ZrHfSr2O6 [P4/mmm] by DFT (PBE) -> ΔEf -3.4 eV atom⁻¹
ordered Ge0.1875Si0.8125 [Cm] by Tersoff (force field) -> average volume per atom 20 Å³ per atom